Calculated properties

According to r2SCAN, an O atom (bonded to 3 Ga; 2.80 Å from the defect) at an O vacancy holding two H (charge 0; as two H on metals; the missing O was bonded to 3 Ga; nearest metals Ga at 1.9 Å, Ga at 2.2 Å, Ga at 2.6 Å, Ga at 2.7 Å and Ga at 2.9 Å) in amorphous Ga2O3 (remark: such values missed their lab check; a learned potential made the glass) has a quadrupole coupling C_Q of ¹⁷O of 4.79 MHz and a field-gradient asymmetry η of 0.42.